DFT results

- surface reaction Si$_{3}$H$_{8}$_ad → SiH$_{3}$SiHSiH$_{3}$_ad + H_ad on Si-terminated WSi$_{2}$(112) (tetragonal phase) in the presence of 8.0 coadsorbed Cl per nm², slab cell with a surface area of 1.24 nm²: rev-vdW-DF2 (remark: this method missed its lab check on clean surfaces' barriers; the layer has a lower arrangement that the search missed; the surface itself rearranges; counts from the reactant's rearranged layer; the top may be too high, as its layer is in a higher form than the reactant's; may include a further rebuilding of the surface) energy of the transition state relative to the gas-phase reactant 1.09 eV, energy of the transition state less that on the clean surface, both relative to the gas 1.32 eV
- diamond(111), with one H on each top C atom, after replacing 1.1 H per nm² by F, 0.88 nm² cell: r2SCAN+rVV10 mean Bader charge before the modification (surface C bonded to 1 F of the added atoms) 0.02 e, mean Bader charge after the modification (surface C bonded to 1 F of the added atoms) 0.48 e, mean length of the intact back bonds to C before the modification (surface C bonded to 1 F of the added atoms) 1.532 Å, mean length of the intact back bonds to C after the modification (surface C bonded to 1 F of the added atoms) 1.529 Å